When La2Cu2Au3 (C2/m) (at 3 GPa) is calculated with LDA, the density of electronic states g(E) within roughly 0.2 eV on either side of the Fermi level is 0.577 states/eV per atom.
We ran HSE on KDyO2 (R-3m) and found that its calculated energy band gap is 0.00 eV.
We ran LDA on RuCuCo (Pmm2) and found that its net magnetic moment μ is 0.50 μ_B/atom.
We ran GGA-PBEsol on Ca8Ni3Pt (Pm) (-2.4% uniaxial strain along [001]) and found that its density of electronic states g(E) within roughly 0.4 eV on either side of the Fermi level is 0.722 states/eV per atom, its E_strained − E_unstrained is 2.086 meV per atom and its stress along the uniaxial loading direction (positive for tension) is -0.936 GPa.
We ran EAM (force field) on Mg2PdAl (P4/mmm) (-3.6% uniaxial strain along [100], other dimensions held) and found that its E_strained − E_unstrained is 6.664 meV per atom and its stress along the uniaxial loading direction (positive for tension) is -3.422 GPa.
We ran vdW-DF2 on ZrTlAl2 (P4/mmm) and found that its ΔEf is -0.01 eV atom⁻¹.
When Mn2B3 (P63/mmc) is calculated with RPA@r²SCAN, the ΔEf is -0.21 eV atom⁻¹.
When Cr5Ir (P4/mmm) (at 4 GPa) is calculated with GGA-PBEsol, the (V − V0)/V0 is -1.371 %.
When Zr2Al3 (Fdd2) (-2% biaxial strain in the (001) plane) is calculated with GGA-PBEsol, the mean atomic volume is 17.8 Å³ per atom.
We ran PET-OMat-S (machine-learned potential) on MgCd2Te3 (Cc) and found that its ΔEf is -0.60 eV atom⁻¹.
We ran r²SCAN on Ti4Co3IrBi4 (P-43m) and found that its hole effective mass (harmonic mean over directions) is 0.568 m_e and its median optical excitation energy is 2.731 eV.
We ran PET-OMat-S (machine-learned potential) on In2Ga3Al2N7 (R3m) (remark: without LO-TO splitting) and found that its top zone-centre optical mode is 748 cm⁻¹.
We ran GGA-PBEsol on MoW6 (C2/m) (at 6 GPa) and found that its density of electronic states g(E) within roughly 0.2 eV on either side of the Fermi level is 0.485 states/eV per atom.
We ran r²SCAN on SbAl3N2P2 (P3m1) and found that its ΔEf is -0.50 eV atom⁻¹.
As measured, CrPt3 (Pm-3m) has a saturation moment per atom of 0.545 μB (Cu3Au type, 0 K, ordered state). When L12 CrPt3 (Pm-3m) is calculated with WC, the net magnetic moment μ is 0.67 μ_B/atom.
We ran MN15-L on CsMnC3N3 (Fm-3m) and found that its density of electronic states g(E) within roughly 0.4 eV on either side of the Fermi level is 0.212 states/eV per atom, its near-EF spin polarization is -100 % and its largest on-site spin moment is 1.784 Bohr magnetons.